Compound; Symmetry; Theory; Positron lifetime in the defect-free lattice [ps]
Zr3Hg; Pm-3m; two-component LDA; 145
cubic ZrCd₃; Pm3̄m; two-component LDA; 159
Ti5Si3; P63/mcm; two-component LDA; 161